Simulation summary

amorphous mixed oxide of indium, gallium and zinc in the atomic proportions 2:1:3, Zn atom (neighbours O at 1.84, 1.85 and 1.96 Å; nearest metal In at 3.03 Å; 2.2 Å from the defect) at an O vacancy (charge +2; the missing O was bonded to 1 Ga and 3 Zn; nearest metals Zn at 2.2 Å, Ga at 2.2 Å, Zn at 2.2 Å, Zn at 2.6 Å and Ga at 3.2 Å) by r²SCAN (remark: such values missed their lab check; a learned potential made the glass; includes a lasting rearrangement of the glass) -> C_Q(⁶⁷Zn) 58.3 MHz, EFG asymmetry parameter η 0.41
LaAlO$_{3}$ in the amorphous state, one N2 molecule, at one cell's bottleneck, in a ring of 2 Al, 2 La and 4 O atoms, centred 1.66 Å from the nearest atom of the undisturbed glass, closest contact N to O 2.46 Å by rev-vdW-DF2 on r2SCAN+rVV10 geometries (remark: not checked against measurements; a learned potential made the glass; bonds of the glass change; a lower path may be missing) -> E$_{a}$ for permeation (highest transition state on the easiest route through the glass vs. the free gas) 3.24 eV, migration energy E$_{m}$ (deepest site to the peak of the lowest-barrier path across the glass) 2.04 eV
Si-Si bond of the SiGe cluster model Si(OH)$_{3}$-Si(GeH$_{3}$)$_{3}$ undergoing oxidation by HO$_{2}$⁻ in aqueous solution, 1 M etchant, +3 explicit H2O, multi-step oxidation by LC-ωPBE-D3(BJ)/SMD//B3LYP-D4 (remark: this method missed its lab check; the change with temperature is unreliable) -> decadic logarithm of the Eyring–Polanyi rate per bond in s⁻¹ at 80 °C with etchant at 1 mol dm⁻³ 2.4
elementary step cyclo[C(CHO)CHCHCHCH]* → cyclo[C(CO)CHCHCHCH]* + H* on the Pt(111) surface by RPBE//rev-vdW-DF2 (remark: not checked against measurements) -> ΔE$_{rxn}$ (species adsorbed separately) -0.63 eV
gaseous Ta(O)Me3, name: trimethyloxotantalum by binary-encounter-Bethe (BEB) theory on G0W0 levels//ωB97X-D3(BJ) (remark: not checked against measurements) -> Maxwellian EII rate coefficient at kT_e = 2 eV 3.4e-16 m³/s, Maxwellian EII rate coefficient at kT_e = 3 eV 3.1e-15 m³/s, Maxwellian EII rate coefficient at kT_e = 5 eV 2.2e-14 m³/s, Maxwellian EII rate coefficient at kT_e = 10 eV 1.1e-13 m³/s
decomposition of surface-bound SiH$_{4}$ to surface-bound SiH$_{3}$ and H on Mo(321) with 5.4 coadsorbed Si atoms per nm², A = 1.11 nm² by rev-vdW-DF2 (remark: this method missed its lab check on clean surfaces' barriers; an adsorbed state may be short-lived; it may split as it lands) -> intrinsic activation energy of the surface step, from the adsorbed reactant 0.00 eV
Rh(EtCp)(cod) adsorbed on Rh(211) precovered with 11.2 H per nm², 1.78 nm² cell, cod: 1,5-cyclooctadiene by optB88-vdW//rev-vdW-DF2 (remark: the same calculation in rev-vdW-DF2 missed its lab check on clean surfaces; an adsorbate's ring lies on the surface, and has nearly left its metal) -> adsorption energy E$_{ads}$ (negative = bound) -2.27 eV
MoP (molybdenum phosphide) (P$\bar{6}$m2, hexagonal), vacancy-assisted platinum migration, Mo-site substitutional–vacancy pair, vacancy also on the Mo site by PBEsol on r2SCAN geometries (remark: not checked against measurements; a structure wasn't relaxed in its final electronic state) -> solute–vacancy binding energy (positive = attractive) 0.24 eV
a-SiO$_{2}$ surface at a free OH coverage of 1.4 per nm², one impact of a neutral 25 eV H atom, incidence along the surface normal, lateral distance 0.34 Å to the O atom 0.6 Å below the top and 1.46 Å to the Si atom 1.2 Å below the top, slab temperature 0 K by r2SCAN molecular dynamics (remark: not checked against measurements; the slab is thin for this impact; one trajectory, not a mean; a learned potential made the glass) -> final count N$_{broken}$ of broken slab bonds 0.00
Si-terminated bare CoSi$_{2}$(111) surface (outermost trilayer Si-Co-Si), Cl atom (bonded to W, and to Co and Si of the surface) of intact adsorbed WOCl4, adsorbate coverage of 0.91 per nm² by RPBE ΔSCF on r2SCAN+rVV10 geometries (remark: not checked against measurements; partly dissociated, with a bond stretched by over 18%; at best metastable, as a reacted form is lower) -> ΔBE(Cl 2p3/2) vs. Cl bonded to W in WOCl$_{4}$(g) (adsorbate-free surface work function Φ added) -2.32 eV
ZnO (zinc oxide), zinc-site copper next to interstitial lithium (Cu$_\text{Zn}$–Li$_\text{i}$), charge +1, spin 1/2, about C1 symmetry, nucleus: O with 1 Cu at 1.96 Å and 3 Zn at 2.00 to 2.02 Å, 1.96 Å from the atom with the most spin by HSE06 -> atomic p spin population ρ$_{p}$ (PAW sphere) 0.066 electrons
reaction Al(CH$_{3}$CH(CH$_{2}$)CH$_{3}$)Br* → Al(CH$_{3}$CH(CH$_{2}$)CH$_{3}$)* + Br* on Al-terminated D023-ZrAl$_{3}$(110) by rev-vdW-DF2 (remark: this method puts whole depositions too far uphill) -> ΔE$_{rxn}$ (species adsorbed separately) -0.01 eV